First-principles data

Formula, Symmetry, Theory, Calculated band gap [eV]
Cr2SrTlRbO8, R3m, r2SCAN+rVV10, 3.0
GaSrSbSe4, Ama2, r2SCAN+rVV10, 1.3
ZrCuTlSe3, Cmcm, hybrid DFT (HSE06), 1.1
CuLiK2Te2, P-4m2, hybrid DFT (HSE06), 2.2
MnCuP2S6, C2, hybrid DFT (HSE06), 1.0
Ba2TeO5, C2/c, hybrid DFT (HSE06), 4.3
SnCrKS4, P2/m, hybrid DFT (HSE06), 2.0
zinc hexafluorotitanate (ZnTiF6), Fm-3m, DFT (r2SCAN), 4.7